Calculated properties

Ag2CuGaS4 in I-4 by r2SCAN => average net Bader charge per Ag atom 0.49 e, average net Bader charge per Cu atom 0.66 e, average net Bader charge per Ga atom 1.29 e, average net Bader charge per S atom -0.74 e
ZnV4(PO4)6 in P-1 by r²SCAN+U => me*[100] 1.8 m₀
ZrVPt6 in P4/mmm by r2SCAN => plasma energy ħω_p 3.23 eV, square root of the mean-square Fermi velocity 3.66 ×10⁵ m/s, ρλ 19.3 ×10⁻¹⁶ Ω m², smallest intraband plasma frequency 3.15 eV, ωp,max 3.27 eV, figure of merit ρλ along the optimal transport axis 19.0 ×10⁻¹⁶ Ω m²
Sr2InGa in P4/mmm by r2SCAN => average Bader volume of Sr 21.7 Å3, average Bader volume of In 43.6 Å3, average Bader volume of Ga 40.1 Å3
VSbO5 in C2/c by r2SCAN => pressure coefficient of the band gap dE_g/dP 11.4 meV/GPa, calculated bandgap volume deformation potential αV -0.70 eV, calculated dE_g^dir/d ln V -0.70 eV, bulk modulus of elasticity 61.4 GPa
LaRhBi2 in P4/nmm by r²SCAN+rVV10 => Fermi-level density of states g(EF) in the presence of SOC 0.54 per eV per atom
NdOsSi3 in I4mm by r2SCAN => ΔEf -0.6 eV atom⁻¹
Hf6RuSn2 in P-62m by r2SCAN => spectral reflectance R(λ) at 450 nm 45 %, spectral reflectance R(λ) at 550 nm 50 %, spectral reflectance R(λ) at 633 nm 51 %, spectral reflectance R(λ) at 650 nm 52 %
SrPtIn4 in Cmcm by r2SCAN => elastic stiffness C11 108 GPa, elastic stiffness C12 31.4 GPa, elastic stiffness C13 57.4 GPa, elastic stiffness C22 111 GPa, elastic stiffness C23 36.6 GPa, elastic stiffness C33 82.4 GPa
barium aluminum oxide (BaAl2O4) in Ama2 by r²SCAN shifted to the HSE06 gap => refractive index at 589 nm for light polarized along a 1.68, refractive index along the b axis at 589 nm 1.69, index of refraction for c-polarized light (589 nm) 1.68; vs experiment: BaAl2O4 (P63): refractive index = 1.683 (at 589 nm)
SrZnAl in Pnma by r2SCAN => absorption cross section per unit volume of a small sphere in water from 400 to 700 nm 17 μm²/μm³, absorption cross section per unit volume of a small sphere in water from 700 to 1350 nm 5.3 μm²/μm³
Y2GeSi in Pmc21 by r2SCAN => worst-axis ρ0λ 45.7 ×10⁻¹⁶ Ω m²
ZrRhIn2 in I4/mmm by r2SCAN => real part of the dielectric constant at a wavelength of 633 nm -1.9, ε2 at 633 nm 27
CaV2O5 in Cmcm by r²SCAN+U => average spin moment per V atom including induced moments 1 Bohr magnetons
In6IBr5 in C2/m by r²SCAN+rVV10 shifted to the HSE06 gap => calculated absorption threshold measured from the band-gap energy 0.23 eV, photon energy hν at the 10 per micron onset of direct absorption 2.37 eV, α at 589 nm (direct transitions only) 5.5 per μm, ideal PCE at 0.5 μm absorber thickness (direct transitions only) 26.8 %
Y2SnTe in I4_1/amd by r²SCAN+rVV10 => bulk modulus 60 GPa
Ca2Cu3AgP4 in P-4m2 by r2SCAN => unscreened Drude plasma energy 4.18 eV, smallest principal Drude plasma energy ħω_p 2.31 eV, lowest plasmon energy ħω_pl 16.21 eV, solar absorptivity of the opaque material 50 %, light transmittance τv of a 10 nm layer 45 %, hyperbolic bandwidth 0.44 eV
C18H12N6O4Zn in C2 by r²SCAN+rVV10 => E above hull 240 meV/atom, cohesive energy of the solid 5.27 eV atom⁻¹, density 1.75 g/cc
KIBr in I4/mmm by r²SCAN+rVV10 => me* 0.75 m₀
FeCuZn4 in Cmmm by r2SCAN => nearest-neighbour bond length d(Cu–Zn) 2.55 Å, nearest-neighbour bond length d(Fe–Zn) 2.55 Å
C6H16In2N2Se5 in C2/c by r²SCAN+rVV10 => N 2p electron count per atom (filled states) 3.9, centroid of the occupied N 2p PDOS (E_VBM = 0) -8.66 eV, H 1s electron count per atom (filled states) 0.6, centroid of the occupied H 1s PDOS (E_VBM = 0) -6.47 eV, In 5s electron count per atom (filled states) 1.0, centroid of the occupied In 5s PDOS (E_VBM = 0) -5.45 eV
LaPdZn3 in P63/mmc by r2SCAN => spectral reflectance R(λ) at 450 nm 56 %, spectral reflectance R(λ) at 550 nm 58 %, spectral reflectance R(λ) at 633 nm 62 %, spectral reflectance R(λ) at 650 nm 61 %
SnVF4 in Cmmm by r²SCAN+U => magnetization M 0.5 Bohr magnetons per atom
CsRbAuP in P21/m by r²SCAN+rVV10 => calculated bandgap energy 0.9 eV
CsCuMnSe3 in P2_1/m by r²SCAN+rVV10 => saturation magnetization 0.24 T, Fermi-level spin polarization 78 %
Mg2Cr2O7 in P-1 by r²SCAN+U => effective density of states in the valence band at 300 K 5.5e+20 per cm³, E(VB) − E(VB−1) in the spin channel of the valence-band maximum 0.05 eV, ΔE to VB top of opposite spin 1.54 eV
MnSn3Br8 in R-3m by r²SCAN+U+rVV10 => electron effective mass in the ab plane 0.39 m₀, electron m* (∥ c) 15 m₀
Mg3InGa12 in P4/mmm by r2SCAN => plasma energy ħω_p 8.21 eV, square root of the mean-square Fermi velocity 11.8 ×10⁵ m/s, ρλ 9.15 ×10⁻¹⁶ Ω m², smallest intraband plasma frequency 7.42 eV, ωp,max 8.58 eV, figure of merit ρλ along the optimal transport axis 8.48 ×10⁻¹⁶ Ω m²
TlCrI4 in C2/c by r²SCAN+U+rVV10 => centroid of the occupied I 5p PDOS (E_VBM = 0) -1.96 eV
FeAl3 in Cmcm by r2SCAN => rigidity modulus 80.3 GPa, elastic modulus 196 GPa, Poisson's ratio 0.22, density 4.04 g/cc, bulk modulus of elasticity 117 GPa, A^U 0.29; vs experiment: FeAl3 (C2/m): Young's modulus = 136 GPa; FeAl3 (monoclinic, C2/m): density = 3.95 g/cm³
Ba2Gd(BO3)2Cl in P21/m by r2SCAN => average spin moment per Gd atom including induced moments 7 Bohr magnetons
MnAuTe2 in P21/m by r²SCAN+rVV10 => DOS at EF 0.31 per eV per atom